Q: What does PBE0-D3(BJ)//ωB97X-D3(BJ) give for the gas-phase ion-pair formation e⁻ + AlCl2(NHMe) → AlCl2⁻ + NHMe⁺ (rearranged) + e⁻ (remark: not checked against measurements)?
A: The thermochemical threshold energy at 0 K is 7.91 eV.

Task: estimate the r²SCAN result for nitrogen incorporated in place of oxygen in an amorphous In-Zn-O network (In-to-Zn ratio of 5 to 1) (charge 0, with N bonded to Zn at 1.94 Å, In at 2.22 Å, In at 2.44 Å, In at 2.45 Å) (remark: a learned potential made the glass).
Answer: Bader charge of that N -1.21 e

Task: estimate the CCSD(T)//PBE0-D3(BJ) result for the gas-phase reaction InMe2(NiPr2) → InMe2(NHiPr) + propene (remark: not checked against measurements).
Answer: reaction enthalpy at 298 K 66.2 kJ/mol

Task: estimate the HSE result for Zr on W's site in free-standing monolayer 2H-WS2.
Answer: most stable charge with Fermi level in mid gap -1 e, highest stable charge 0.00 e and lowest stable charge -2 e

Task: estimate the r²SCAN result for a H interstitial defect adjacent to interstitial O in β-Ga2O3 in No. 12 (in its lowest form at each charge) (remark: the pair may not be bound; the supercell may bias an open shell's anisotropy; not checked against measurements).
Answer: slope of the formation energy with tensile biaxial strain in the (001) plane (charge +2, Fermi level at the valence band top) -178 meV/% and slope of the formation energy with tensile strain under uniaxial stress along [100] (charge +2, Fermi level at the valence band top) -35 meV/%

Q: What does HSE06 (partly with r²SCAN force constants) + T-matrix and Boltzmann transport give for Ga substituting for Be in wurtzite BeO in No. 186 (charge +1, no free-carrier scattering, 1e20 defects/cm³) (remark: the same calculation in r2SCAN missed its lab check on dopants that give free carriers; the defect's scattering is probably a little low)?
A: The mean phonon-defect scattering rate (3 THz) is 5.2 ns⁻¹, the mean phonon-defect scattering rate (4 THz) is 41 ns⁻¹, the mean phonon-defect scattering rate (6 THz) is 330 ns⁻¹, the mean phonon-defect scattering rate (8 THz) is 91 ns⁻¹, the mean phonon-defect scattering rate (12 THz) is 70 ns⁻¹ and the mean phonon-defect scattering rate (16 THz) is 76 ns⁻¹.

Task: estimate the optB88-vdW//rev-vdW-DF2 result for the reaction Al(iPr-amd)(CH3)* → Al(iPr-amd)* + CH3* on Al-terminated θ-CuAl2(001) (iPr-amd: N,N'-diisopropylacetamidinate) (remark: the same calculation in rev-vdW-DF2 missed its lab check).
Answer: activation barrier from the adsorbed reactant 0.71 eV

Q: What does r²SCAN give for a substitutional Cu impurity in Hf in No. 194?
A: The magnetic moment of Cu is 0.0 μB, the relaxation volume is -10.3 Å³ and the shortest Cu-Hf distance is 3.06 Å.

Q: What does r²SCAN-D4//ωB97X-D3(BJ) give for the gas-phase dissociative electron attachment e⁻ + GaMe(O2CH) → Ga(O2CH)⁻ (rearranged) + CH3 (remark: not checked against measurements)?
A: The thermochemical threshold energy at 0 K is 0.85 eV.

Q: What does harmonic transition-state theory on optB88-vdW//rev-vdW-DF2 give for the elementary step CH3CH2CH2C* + * → CH3CH2CHC* + H* on tetragonal WSi2(112) with Si termination (remark: the same calculation in rev-vdW-DF2 missed its lab check on barriers)?
A: The log10 of the forward rate constant in s⁻¹ (200 °C) is 2.8, the log10 of the forward rate constant in s⁻¹ (300 °C) is 4.6, the log10 of the forward rate constant in s⁻¹ (400 °C) is 5.9 and the log10 of the backward rate constant in s⁻¹ (300 °C, per site at unit coverages) is 5.1.

Task: estimate the HSE06 on r²SCAN geometries result for an O atom (bonded to 1 In and 3 Zn; 3.61 Å from the defect) at interstitial H (charge +1; as a hydroxyl; nearest metals Zn at 2.3 Å, Zn at 2.4 Å, Zn at 2.5 Å, Zn at 2.6 Å and In at 2.7 Å) in amorphous indium gallium zinc oxide with an atomic ratio of In:Ga:Zn = 1:1:4 (remark: such values missed their lab check; a learned potential made the glass).
Answer: quadrupole coupling C_Q of ¹⁷O -2.06 MHz

Task: estimate the rev-vdW-DF2 result for Rh lattice-matched in-plane to an Zr(0001) substrate (remark: the same calculation in r2SCAN+rVV10 missed its lab check on wetting).
Answer: energy per atom to add monolayer 1 from the unstrained bulk metal (negative if it wets) -0.67 eV, energy per atom to add monolayer 2 from the unstrained bulk metal 1.41 eV, energy per atom to add monolayer 3 from the unstrained bulk metal 0.44 eV, change in surface energy from the first monolayer, against the bulk metal -1.21 J/m², binding energy per atom of the first monolayer against free atoms (positive if bound) 6.78 eV and energy per atom to bury the first monolayer under the substrate's top layer -0.20 eV

Task: estimate the r²SCAN with semicore states result for an O atom (bonded to 4 In at 2.08 to 2.27 Å) in amorphous indium gallium zinc oxide with an atomic ratio of In:Ga:Zn = 10:1:1 (defect-free, quenched sample 1) (remark: such values missed their lab check; a learned potential made the glass).
Answer: quadrupole coupling C_Q of ¹⁷O 2.02 MHz

Task: estimate the ωB97M-V//ωB97X-D3(BJ) result for dissociative electron ionisation of an isolated SiCl2(PH3) molecule into SiCl2⁺, neutral PH3 and 2 outgoing electrons (remark: not checked against measurements).
Answer: thermochemical threshold energy at 0 K 9.88 eV

Task: estimate the r²SCAN ΔSCF on r²SCAN+rVV10 geometries result for a C atom (in a molecule with no bond to the surface; bonded to 2 O and C) of intact adsorbed acetic acid on (101)-oriented α-cristobalite SiO2 with a single-silanol surface concentration of 4.9 × 10¹⁴ cm⁻² (coverage 0.61 per nm²) (remark: not checked against measurements).
Answer: initial-state part of the C 1s shift (relative to C bonded to 2 O and C in gaseous AcOH) 1.04 eV

Q: What does r²SCAN+rVV10 give for bis(ethylcyclopentadienyl)ruthenium adsorbed on a full inhibitor layer of methanesulfonic acid (bound by MeSO3H → CH3SO3* + ½ H2; 5.7 per nm²) on clean Ru(0001) (1.57 nm² cell) (remark: the reference layer relaxed to a lower form)?
A: The shortest distance from the molecule's H to an inhibitor's O is 2.32 Å, the height of the precursor's Ru above the undisturbed layer's top heavy atom is 1.8 Å and the net Bader charge of the adsorbed molecule is 0.04 e.

Task: estimate the r²SCAN-D4//ωB97X-D3(BJ) result for dissociative electron ionisation of isolated MoCl(CO) (products: MoCl, CO⁺, 2 e⁻) (remark: not checked against measurements).
Answer: thermochemical threshold energy at 0 K 15.50 eV

Q: What does optB88-vdW//r²SCAN+rVV10 give for tetrakis(dimethylamido)hafnium adsorbed on a full inhibitor layer of ethanol (bound by EtOH → C2H5O* + ½ H2; 5.4 per nm²), less one molecule per cell, on clean Co(0001) (1.47 nm² cell) (remark: not checked against measurements; the reference layer relaxed to a lower form)?
A: The molecular adsorption energy (negative if bound) is -0.83 eV.

Q: What does B2GP-PLYP-D3(BJ)//ωB97X-D3(BJ) give for the electron-induced dipolar dissociation of gaseous IrH(PF3) into IrH⁺ and PF3⁻ (remark: not checked against measurements; includes a large, rough spin-orbit shift)?
A: The thermochemical threshold energy at 0 K is 11.71 eV.

Task: estimate the HSE06 on r²SCAN geometries result for an O atom (bonded to 3 In; 3.09 Å from the defect) at an O vacancy holding one H (charge +1; as H on metal; the missing O was bonded to 1 In and 2 Ga; nearest metals Ga at 1.5 Å, Ga at 2.0 Å, In at 2.5 Å, In at 3.2 Å and Ga at 3.6 Å) in amorphous InGaZnO4 (cooled at 3 K/ps) (remark: such values missed their lab check; a learned potential made the glass; includes a lasting rearrangement of the glass).
Answer: quadrupole coupling C_Q of ¹⁷O 4.48 MHz

Task: estimate the scalar-relativistic r²SCAN result for a free pair of neutral scandium and titanium atoms (lowest electronic state found, classical scattering by the repulsive part of the potential, Sc striking Ti at rest, by laboratory energy) (remark: not checked against measurements).
Answer: nuclear stopping cross section (at 194 eV) 310 eV Å², nuclear stopping cross section (at 582 eV) 546 eV Å², nuclear stopping cross section (at 1939 eV) 937 eV Å² and nuclear stopping cross section (at 5818 eV) 1310 eV Å²

Q: What does binary-encounter-Bethe (BEB) theory on Hartree-Fock orbitals with an ωB97M-V threshold give for gaseous GeCl2I (name: dichloroiodogermyl radical) (remark: not checked against measurements)?
A: The total electron-impact ionization cross section at 70 eV is 14.0 Å², the total electron-impact ionization cross section at 100 eV is 13.1 Å², the total electron-impact ionization cross section at 200 eV is 9.78 Å², the total electron-impact ionization cross section at 500 eV is 5.47 Å² and the total electron-impact ionization cross section at 1000 eV is 3.24 Å².

Task: estimate the r²SCAN result for w-GaN:Sc with Sc at 50% of cation sites ((0001) film at -1% biaxial strain, one quasi-random Ga24Sc24N48 cell, single domain) (remark: not checked against measurements).
Answer: piezoelectric constant e33 2.05 C/m², piezoelectric constant e31 -0.59 C/m², piezoelectric constant e15 -0.23 C/m² and piezoelectric constant e31,f of a clamped film -2.04 C/m²

Task: estimate the GGA-PBEsol result for the band of the Si-H stretch of SiH bonded to three Si (2 modes per cell) at the reacting site before the step Si-H* + HfBr4 → Si-HfBr3* + HBr on (2×1)-reconstructed Si(100) surface with each dimer atom capped by a single H (1.2 nm² cell).
Answer: harmonic wavenumber (intensity-weighted mean) 2095 cm-1